First-principles data

| Compound | Space group | System | Method | Remark | Gallium-69 contact hyperfine constant [MHz] | b(⁶⁹Ga) (axial hf term, A∥ = a + 2b) [MHz] |
|---|---|---|---|---|---|---|
| beta-Ga2O3 | C2/m | F on O's site next to a vacancy of Ga, charge 0, spin 1, on the Ga site with 4 O at a mean 1.84 Å and the O site with 3 Ga at a mean 1.91 Å, about C1 symmetry, nucleus: Ga with 6 O at 1.92 to 2.10 Å, 1.98 Å from the atom with the most spin, mean of 2 alike | PBEsol on HSE06 geometries | the isotropic part lacks core polarization | -46.2 | -0.28 |
| wurtzite GaN | P6₃mc, #186 | missing Ga atom (v_Ga), charge 0, spin 3/2, about C3v symmetry, nucleus: Ga with 4 N at 1.91 to 1.97 Å, 1.91 Å from the atom with the most spin, mean of 3 alike | HSE06 | the isotropic part lacks core polarization | -27.3 | 0.37 |